Simulation summary

Within DFT (PBEsol), the (100) orthorhombic YAsO surface in Imm2 (5.9 Å thick film) (remark: doubtful: the cell's symmetry or starting geometry may have kept it from a lower structure) is found to have an electronic DOS in a window of about ±0.2 eV centered on the Fermi energy of 0.228 states/eV per atom.
A (100) thin film of GaInAu3Sb (roughly 8 angstroms thick, using the ordered phase's crystallographic axes, outermost indium atoms replaced by lead) was studied in r2SCAN meta-GGA, where its electronic DOS in a window of about ±0.2 eV centered on the Fermi energy equals 0.331 states/eV per atom.